{"compound": "a free-standing (-111) film of 6 cation layers cut from monoclinic (P21/c) HfO2", "system": "with 2 H2O taken up on each face, doped with 2 La for Hf and 1 O vacancy per 44 Å² cell, dopants in the middle layers", "method": "r2SCAN+rVV10", "remark": "not checked against measurements; sensitive to the arrangement of H", "magnitude of the change on doping in the vacuum-level step [eV]": 0.32}